Relaxed structures from a DFT study of these cases, among others:
- the reaction OH(surface) + HCl(g) → Cl(surface) + H2O(g) on a rearranged form of amorphous SiO2 with OH, after replacing 0.7 OH per nm² by Cl
- the reaction OH(surface) + 1/2 Cl2(g) → Cl(surface) + 1/2 O2(g) + 1/2 H2(g) on a rearranged form of amorphous SiO2 with OH, after replacing 0.7 OH per nm² by Cl
- the reaction OH(surface) + HCl(g) → Cl(surface) + H2O(g) on a rearranged form of amorphous SiO2 with OH, after replacing 1.4 OH per nm² by Cl
- the reaction OH(surface) + 1/2 Cl2(g) → Cl(surface) + 1/2 O2(g) + 1/2 H2(g) on a rearranged form of amorphous SiO2 with OH, after replacing 1.4 OH per nm² by Cl
- the reaction OH(surface) + HCl(g) → Cl(surface) + H2O(g) on a rearranged form of amorphous SiO2 with OH, after replacing 2.8 OH per nm² by Cl
- the reaction OH(surface) + 1/2 Cl2(g) → Cl(surface) + 1/2 O2(g) + 1/2 H2(g) on a rearranged form of amorphous SiO2 with OH, after replacing 2.8 OH per nm² by Cl
- the reaction OH(surface) + HCl(g) → Cl(surface) + H2O(g) on a rearranged form of amorphous SiO2 with OH, after replacing 4.1 OH per nm² by Cl
- the reaction OH(surface) + 1/2 Cl2(g) → Cl(surface) + 1/2 O2(g) + 1/2 H2(g) on a rearranged form of amorphous SiO2 with OH, after replacing 4.1 OH per nm² by Cl

They can include metastable forms and reference structures, such as a clean host or a free molecule. Learned potentials proposed many of the starting structures, and made any amorphous part.

The surface at one coverage (ClH11O59Si29), relaxed in r2SCAN+rVV10 with the first 34 atoms held:
100
Lattice="12.0481 0 0 -0.1842 12.0409 0 0 0 30" pbc="T T F"
H 6.495 8.504 2
H 1.397 2.37 2.221
H 5.891 4.253 2.189
H 11.44 11.547 2.236
O 0.269 11.591 2.618
O 0.771 2.226 2.933
O 8.161 3.645 3.092
H 10.633 4.226 3.212
Si 6.606 3.958 3.436
Si 6.571 8.685 3.449
Si 0.771 0.764 3.654
O 7.192 10.182 3.744
H 2.94 4.14 3.884
Si 9.444 3.98 4.027
O 5.941 2.668 4.147
O 7.549 7.546 4.092
O 5.076 8.57 4.086
O 2.237 0.405 4.21
O 6.488 5.182 4.481
O 9.145 0.083 4.704
O 11.695 0.874 4.784
O 9.067 5.368 4.81
O 3.884 10.753 4.875
O 9.703 2.679 4.951
Si 7.654 6.183 4.968
Si 7.948 10.878 5
Si 3.326 0.06 5.347
Si 10.2 1.178 5.301
Si 4.285 9.267 5.312
O 8.806 9.659 5.647
O 2.968 8.441 5.835
O 6.863 11.426 6.101
O 5.329 9.28 6.562
O 2.308 11.819 6.685
Si 2.844 4.255 5.334
O 4.434 1.177 5.632
Si 5.253 2.552 5.595
O 2.69 5.833 5.587
O 1.645 3.409 6.05
O 4.246 3.751 5.967
O 7.45 6.46 6.526
O 6.472 2.635 6.612
Si 2.991 7.019 6.617
O 10.249 1.138 6.937
Si 9.238 9.624 7.235
O 4.478 6.901 7.272
O 11.495 3.358 7.533
O 10.716 10.209 7.524
Si 1.062 3.199 7.557
O 8.82 3.269 7.669
O 9.188 8.082 7.715
Si 7.013 11.56 7.716
O 1.873 6.963 7.768
Si 5.216 8.243 7.835
Si 7.387 2.544 7.901
Si 10.209 2.457 7.897
Si 7.935 7.083 7.92
O 1.443 1.734 8.13
O 8.137 10.463 8.103
Si 2.083 0.23 8.179
O 7.721 0.981 8.172
O 1.633 4.394 8.497
O 6.654 7.909 8.474
O 5.604 11.376 8.487
O 0.842 11.171 8.726
Si 1.435 5.938 8.939
O 8.369 5.944 8.955
O 4.291 8.836 9.01
Si 11.463 10.419 8.972
O 3.408 0.309 9.113
O 6.6 3.166 9.162
O 11.942 6.306 9.275
O 10.234 2.068 9.49
O 11.571 8.938 9.629
Si 4.668 11.919 9.709
H 10.612 0.175 9.831
O 10.568 11.276 10.001
O 2.325 6.227 10.268
Si 11.441 7.476 10.3
O 5.583 1.103 10.475
Si 8.88 5.826 10.485
Si 6.488 2.437 10.619
Si 4.201 9.131 10.595
O 9.497 4.343 10.693
Si 9.522 2.73 10.817
O 9.96 7.014 10.768
O 4.456 10.718 10.777
O 8.044 2.11 11.027
O 2.728 8.727 11.133
H 7.036 6.723 11.38
O 5.311 8.232 11.396
O 7.608 5.95 11.495
Si 2.035 7.299 11.469
O 0.423 7.468 11.568
O 5.804 3.418 11.694
H 6.262 4.261 11.822
H 5.009 7.928 12.259
Cl 10.676 2.208 12.388
O 2.724 6.811 12.85
H 2.533 5.931 13.181

The surface at one coverage (Cl2H10O58Si29), relaxed in r2SCAN+rVV10 with the first 34 atoms held:
99
Lattice="12.0481 0 0 -0.1842 12.0409 0 0 0 30" pbc="T T F"
H 6.495 8.504 2
H 1.397 2.37 2.221
H 5.891 4.253 2.189
H 11.44 11.547 2.236
O 0.269 11.591 2.618
O 0.771 2.226 2.933
O 8.161 3.645 3.092
H 10.633 4.226 3.212
Si 6.606 3.958 3.436
Si 6.571 8.685 3.449
Si 0.771 0.764 3.654
O 7.192 10.182 3.744
H 2.94 4.14 3.884
Si 9.444 3.98 4.027
O 5.941 2.668 4.147
O 7.549 7.546 4.092
O 5.076 8.57 4.086
O 2.237 0.405 4.21
O 6.488 5.182 4.481
O 9.145 0.083 4.704
O 11.695 0.874 4.784
O 9.067 5.368 4.81
O 3.884 10.753 4.875
O 9.703 2.679 4.951
Si 7.654 6.183 4.968
Si 7.948 10.878 5
Si 3.326 0.06 5.347
Si 10.2 1.178 5.301
Si 4.285 9.267 5.312
O 8.806 9.659 5.647
O 2.968 8.441 5.835
O 6.863 11.426 6.101
O 5.329 9.28 6.562
O 2.308 11.819 6.685
Si 2.844 4.254 5.333
O 4.434 1.177 5.632
Si 5.253 2.552 5.595
O 2.689 5.832 5.585
O 1.644 3.41 6.049
O 4.246 3.751 5.967
O 7.456 6.459 6.527
O 6.472 2.635 6.614
Si 2.996 7.018 6.614
O 10.249 1.139 6.936
Si 9.241 9.627 7.234
O 4.486 6.897 7.261
O 11.493 3.363 7.531
O 10.717 10.218 7.519
Si 1.059 3.201 7.555
O 8.818 3.267 7.673
O 9.196 8.084 7.713
Si 7.011 11.558 7.717
O 1.885 6.962 7.771
Si 5.223 8.237 7.831
Si 7.384 2.544 7.904
Si 10.21 2.458 7.898
Si 7.945 7.084 7.919
O 1.436 1.735 8.127
O 8.137 10.463 8.103
Si 2.083 0.236 8.177
O 7.715 0.979 8.174
O 1.638 4.393 8.495
O 6.661 7.907 8.469
O 5.603 11.366 8.491
O 0.847 11.173 8.727
Si 1.448 5.935 8.941
O 8.382 5.949 8.957
O 4.297 8.806 9.021
Si 11.464 10.427 8.967
O 3.412 0.326 9.105
O 6.596 3.167 9.163
O -0.09 6.309 9.28
O 10.24 2.065 9.489
O 11.571 8.942 9.617
Si 4.667 11.926 9.707
H 10.617 0.181 9.833
O 10.569 11.28 9.998
O 2.347 6.227 10.266
Si 11.452 7.484 10.295
O 5.594 1.099 10.474
Si 8.896 5.825 10.486
Si 6.493 2.439 10.622
Si 4.245 9.131 10.599
O 9.519 4.344 10.687
Si 9.533 2.73 10.818
O 9.976 7.015 10.769
O 4.427 10.728 10.774
O 8.052 2.118 11.023
O 2.809 8.673 11.198
H 7.016 6.68 11.34
O 5.44 8.301 11.351
O 7.622 5.942 11.494
Si 2.046 7.271 11.479
O 0.445 7.504 11.556
O 5.802 3.404 11.704
H 6.254 4.245 11.858
H 5.439 8.361 12.31
Cl 10.682 2.203 12.388
Cl 2.72 6.496 13.22

The surface at one coverage (Cl2H10O58Si29), relaxed in r2SCAN+rVV10 with the first 34 atoms held:
99
Lattice="12.0481 0 0 -0.1842 12.0409 0 0 0 30" pbc="T T F"
H 6.495 8.504 2
H 1.397 2.37 2.221
H 5.891 4.253 2.189
H 11.44 11.547 2.236
O 0.269 11.591 2.618
O 0.771 2.226 2.933
O 8.161 3.645 3.092
H 10.633 4.226 3.212
Si 6.606 3.958 3.436
Si 6.571 8.685 3.449
Si 0.771 0.764 3.654
O 7.192 10.182 3.744
H 2.94 4.14 3.884
Si 9.444 3.98 4.027
O 5.941 2.668 4.147
O 7.549 7.546 4.092
O 5.076 8.57 4.086
O 2.237 0.405 4.21
O 6.488 5.182 4.481
O 9.145 0.083 4.704
O 11.695 0.874 4.784
O 9.067 5.368 4.81
O 3.884 10.753 4.875
O 9.703 2.679 4.951
Si 7.654 6.183 4.968
Si 7.948 10.878 5
Si 3.326 0.06 5.347
Si 10.2 1.178 5.301
Si 4.285 9.267 5.312
O 8.806 9.659 5.647
O 2.968 8.441 5.835
O 6.863 11.426 6.101
O 5.329 9.28 6.562
O 2.308 11.819 6.685
Si 2.841 4.253 5.333
O 4.435 1.175 5.632
Si 5.252 2.552 5.596
O 2.688 5.833 5.583
O 1.639 3.409 6.044
O 4.243 3.749 5.967
O 7.458 6.457 6.528
O 6.47 2.639 6.614
Si 2.996 7.017 6.612
O 10.249 1.14 6.937
Si 9.243 9.627 7.234
O 4.487 6.896 7.259
O 11.492 3.365 7.534
O 10.72 10.218 7.517
Si 1.058 3.201 7.553
O 8.817 3.269 7.67
O 9.198 8.084 7.712
Si 7.011 11.557 7.717
O 1.884 6.964 7.769
Si 5.224 8.235 7.83
Si 7.383 2.545 7.904
Si 10.207 2.46 7.899
Si 7.949 7.083 7.918
O 1.435 1.735 8.124
O 8.14 10.464 8.103
Si 2.083 0.236 8.177
O 7.713 0.98 8.173
O 1.641 4.393 8.491
O 6.663 7.906 8.467
O 5.604 11.362 8.492
O 0.848 11.173 8.729
Si 1.451 5.934 8.938
O 8.389 5.95 8.956
O 4.297 8.8 9.023
Si 11.466 10.427 8.967
O 3.413 0.326 9.104
O 6.597 3.167 9.165
O -0.087 6.306 9.283
O 10.234 2.07 9.491
O 11.575 8.942 9.617
Si 4.667 11.925 9.707
H 10.614 0.18 9.834
O 10.568 11.278 9.997
O 2.354 6.222 10.261
Si 11.46 7.485 10.296
O 5.596 1.096 10.473
Si 8.896 5.833 10.489
Si 6.491 2.438 10.623
Si 4.261 9.127 10.602
O 9.51 4.348 10.697
Si 9.529 2.734 10.823
O 9.983 7.017 10.773
O 4.426 10.727 10.775
O 8.049 2.118 11.03
O 2.838 8.654 11.219
H 7.012 6.701 11.327
O 5.481 8.317 11.336
O 7.619 5.965 11.491
Si 2.058 7.258 11.482
O 0.458 7.503 11.553
O 5.79 3.398 11.703
H 6.232 4.242 11.864
H 5.546 8.448 12.286
Cl 10.683 2.204 12.389
Cl 2.715 6.457 13.217

The surface at one coverage (Cl4H8O56Si29), relaxed in r2SCAN+rVV10 with the first 34 atoms held:
97
Lattice="12.0481 0 0 -0.1842 12.0409 0 0 0 30" pbc="T T F"
H 6.495 8.504 2
H 1.397 2.37 2.221
H 5.891 4.253 2.189
H 11.44 11.547 2.236
O 0.269 11.591 2.618
O 0.771 2.226 2.933
O 8.161 3.645 3.092
H 10.633 4.226 3.212
Si 6.606 3.958 3.436
Si 6.571 8.685 3.449
Si 0.771 0.764 3.654
O 7.192 10.182 3.744
H 2.94 4.14 3.884
Si 9.444 3.98 4.027
O 5.941 2.668 4.147
O 7.549 7.546 4.092
O 5.076 8.57 4.086
O 2.237 0.405 4.21
O 6.488 5.182 4.481
O 9.145 0.083 4.704
O 11.695 0.874 4.784
O 9.067 5.368 4.81
O 3.884 10.753 4.875
O 9.703 2.679 4.951
Si 7.654 6.183 4.968
Si 7.948 10.878 5
Si 3.326 0.06 5.347
Si 10.2 1.178 5.301
Si 4.285 9.267 5.312
O 8.806 9.659 5.647
O 2.968 8.441 5.835
O 6.863 11.426 6.101
O 5.329 9.28 6.562
O 2.308 11.819 6.685
Si 2.855 4.301 5.323
O 2.784 5.882 5.541
O 4.449 1.166 5.643
Si 5.253 2.553 5.596
O 1.587 3.575 6.037
O 4.221 3.726 5.975
O 7.464 6.46 6.534
O 6.495 2.685 6.59
Si 2.84 7.046 6.635
O 10.215 1.052 6.921
Si 9.283 9.655 7.229
O 11.506 3.221 7.534
O 1.471 6.968 7.501
O 4.249 6.956 7.458
O 10.796 10.175 7.512
Si 1.071 3.313 7.556
O 8.869 3.229 7.708
O 9.154 8.136 7.73
Si 7.04 11.572 7.713
Si 10.222 2.338 7.91
Si 7.395 2.575 7.888
Si 7.932 7.1 7.938
Si 5.142 8.265 7.872
Si 2.184 0.398 8.147
O 1.72 1.946 8.092
O 8.229 10.548 8.097
O 7.689 1.01 8.166
O 1.453 4.563 8.521
O 6.585 7.842 8.471
O 5.666 11.331 8.523
O 11.253 5.933 8.715
Si 0.831 6.062 8.701
O 0.778 11.552 8.701
O 8.552 6.008 8.95
Si 11.649 10.463 8.881
O 4.246 8.968 9.016
O 3.514 0.38 9.069
O 6.592 3.214 9.134
O 0.23 9.068 9.391
O 10.259 1.841 9.467
Si 9.967 5.773 9.718
Si 4.74 11.95 9.714
O 10.644 11 10.047
H 10.346 11.918 9.964
O 1.314 6.773 10.073
O 9.872 4.274 10.339
O 5.726 1.107 10.457
Si 6.564 2.487 10.588
Si 1.027 8.294 10.581
Si 3.977 9.265 10.581
Si 9.668 2.725 10.727
O 4.415 10.807 10.814
O 10.141 6.822 10.911
O 2.411 9.059 10.906
O 8.13 2.283 10.995
H 9.915 9.918 11.338
Cl 5.08 8.052 11.754
Cl 5.667 3.679 11.933
O 0.083 8.251 11.884
O 9.634 9.215 11.949
Si 10.545 7.9 12.053
Cl 10.744 2.252 12.357
Cl 10.252 7.04 13.856

The surface at one coverage (Cl6H6O54Si29), relaxed in r2SCAN+rVV10 with the first 34 atoms held:
95
Lattice="12.0481 0 0 -0.1842 12.0409 0 0 0 30" pbc="T T F"
H 6.495 8.504 2
H 1.397 2.37 2.221
H 5.891 4.253 2.189
H 11.44 11.547 2.236
O 0.269 11.591 2.618
O 0.771 2.226 2.933
O 8.161 3.645 3.092
H 10.633 4.226 3.212
Si 6.606 3.958 3.436
Si 6.571 8.685 3.449
Si 0.771 0.764 3.654
O 7.192 10.182 3.744
H 2.94 4.14 3.884
Si 9.444 3.98 4.027
O 5.941 2.668 4.147
O 7.549 7.546 4.092
O 5.076 8.57 4.086
O 2.237 0.405 4.21
O 6.488 5.182 4.481
O 9.145 0.083 4.704
O 11.695 0.874 4.784
O 9.067 5.368 4.81
O 3.884 10.753 4.875
O 9.703 2.679 4.951
Si 7.654 6.183 4.968
Si 7.948 10.878 5
Si 3.326 0.06 5.347
Si 10.2 1.178 5.301
Si 4.285 9.267 5.312
O 8.806 9.659 5.647
O 2.968 8.441 5.835
O 6.863 11.426 6.101
O 5.329 9.28 6.562
O 2.308 11.819 6.685
Si 2.829 4.307 5.307
O 4.432 1.186 5.631
Si 5.239 2.575 5.614
O 2.645 5.868 5.62
O 1.583 3.485 5.936
O 4.214 3.773 5.942
O 7.485 6.406 6.544
Si 2.894 7.055 6.663
O 6.338 2.701 6.778
O 10.26 1.119 6.92
Si 9.213 9.646 7.241
O 4.372 6.906 7.34
Si 1.021 3.324 7.447
O 11.457 3.396 7.386
O 8.808 3.256 7.558
O 10.654 10.282 7.607
O 1.671 7.09 7.725
O 9.209 8.099 7.656
Si 6.97 11.525 7.707
Si 10.212 2.482 7.819
Si 5.223 8.21 7.834
Si 7.419 2.519 7.936
Si 8.003 7.057 7.919
O 1.577 1.934 8.031
Si 2.075 0.399 8.126
O 7.74 0.937 8.075
O 8.062 10.405 8.116
O 1.493 4.559 8.376
O 6.661 7.8 8.452
O 5.555 11.363 8.465
O 0.644 11.595 8.71
Si 1.022 6.052 8.795
O 11.448 6.18 8.828
O 8.712 6.022 8.947
O 4.332 8.831 9.024
Si 11.316 10.811 9.001
O 3.382 0.379 9.086
O 10.314 2.137 9.384
O 6.943 2.976 9.413
Si 4.61 11.902 9.683
Si 10.112 6.205 9.764
O 10.194 11.658 9.81
O 11.686 9.556 9.951
O 1.643 6.366 10.247
O 5.611 1.002 10.478
Si 9.88 1.008 10.454
O 10.056 7.604 10.572
Si 4.178 9.129 10.6
Si 6.912 1.941 10.677
O 4.294 10.729 10.749
O 8.285 1.06 10.754
Cl 10.233 4.718 11.129
O 2.736 8.624 11.108
Si 11.105 8.676 11.174
Si 1.775 7.382 11.492
Cl 5.638 8.226 11.668
O 0.312 7.942 11.875
Cl 10.863 1.354 12.186
Cl 6.708 2.998 12.375
Cl 10.137 9.775 12.557
Cl 2.529 6.381 13.068
